Simulation summary

Task: estimate the GGA-PBEsol result for the (110) Zr2CN surface (P4/mmm) (11.5 Å thick).
Answer: average nearest-neighbor distance 2.226 angstrom, extent of the slab's atomic coordinates along the surface normal 9.293 angstrom and minimum interatomic distance 2.135 angstrom

Task: estimate the GGA-PBEsol result for the (0001) surface of FeCo2 (P-3m1) (18.2 Å film).
Answer: average nearest-neighbor distance 2.448 angstrom, extent of the slab's atomic coordinates along the surface normal 16.12 angstrom and minimum interatomic distance 2.438 angstrom

Task: estimate the r²SCAN result for the (100) PtCu surface (C2/m) (10.6 Å thick).
Answer: average nearest-neighbor distance 2.563 angstrom, extent of the slab's atomic coordinates along the surface normal 9.189 angstrom and minimum interatomic distance 2.523 angstrom

Task: estimate the GGA-PBE result for the (010) surface of ScNbSi4 (Amm2) (7.3 Å film).
Answer: average nearest-neighbor distance 2.519 angstrom, extent of the slab's atomic coordinates along the surface normal 6.157 angstrom and minimum interatomic distance 2.381 angstrom

Q: What does GGA-PBEsol give for the (100) IrCuAl4 surface (I422) (12.1 Å thick)?
A: The average nearest-neighbor distance is 2.490 angstrom, the extent of the slab's atomic coordinates along the surface normal is 10.80 angstrom and the minimum interatomic distance is 2.437 angstrom.

Q: What does GGA-PBE give for the (101) surface of CuO (P42/mmc) (5.1 Å film)?
A: The average nearest-neighbor distance is 1.860 angstrom, the extent of the slab's atomic coordinates along the surface normal is 3.586 angstrom and the minimum interatomic distance is 1.835 angstrom.

Task: estimate the GGA-PBEsol result for the (10-10) surface of Al2Cu (P-3m1) (9.8 Å film).
Answer: average nearest-neighbor distance 2.484 angstrom, extent of the slab's atomic coordinates along the surface normal 8.668 angstrom and minimum interatomic distance 2.455 angstrom

Task: estimate the GGA-PBE result for the (11-20) HgSnNP surface (P3m1) (3.9 Å thick).
Answer: average nearest-neighbor distance 2.127 angstrom, extent of the slab's atomic coordinates along the surface normal 2.800 angstrom and minimum interatomic distance 1.965 angstrom